Computed values

Li2MnSnSe4 (I-4), neutral Se interstitial, 32-atom host supercell, chemical potentials taken from the elemental phases by PBEsol -> formation enthalpy 1.16 eV